Calculated properties

| formula | symmetry | case | observed | theory | calculated energy band gap [eV] |
|---|---|---|---|---|---|
| Na8O24S6Si | P-3, #147 | - | - | DFT-HSE06 | 7.4 |
| IKMg16Te31Zn15 | Cm, #8 | - | - | HSEsol | 2.3 |
| vanadia (V2O5) | Imm2, #44 | - | V2O5 (Pmmn): band gap 2.3 eV | r2SCAN+U | 1.5 |
| diboron trisulfide (B2S3) | Cc, #9 | - | B2S3 (phase not stated): band gap 3.7 eV | DFT-r2SCAN | 2.4 |
| GeRu2Zr | Fm-3m, #225 | - | - | DFT-HSE06 | 0.7 |
| strontium lanthanum gallate (SrLaGaO4) | Cmcm, #63 | - | - | HSEsol | 4.8 |
| Al4Nb3O14 | P-1, #2 | - | - | DFT-r2SCAN | 2.4 |
| ditin trisulfide (Sn2S3) | R-3, #148 | - | Sn2S3 (Pnma): band gap 1.09 eV | r2SCAN+rVV10 | 0.7 |
| CuGaO6Sc2Zn | R3m, #160 | - | - | DFT-r2SCAN | 1.8 |
| CuGdO3 | R-3c, #167 | - | - | r2SCAN+U | 0.9 |
| Cl4HgMg3S2 | C2/m, #12 | - | - | DFT-HSE06 | 4.4 |
| FeGaN2 | I-42d, #122 | - | - | DFT-HSE06 | 3.1 |
| Ca3O4Sr | Pm-3m, #221 | - | - | DFT-HSE06 | 5.0 |
| Cu16Ga15IS15Se16Zn | P1, #1 | treated as non-magnetic | - | r2SCANh | 1.6 |
| FGaH2O2 | C2, #5 | - | - | DFT-HSE06 | 5.9 |
| Co2FeTi | P4/mmm, #123 | treated as non-magnetic | - | DFT-r2SCAN | 0.0 |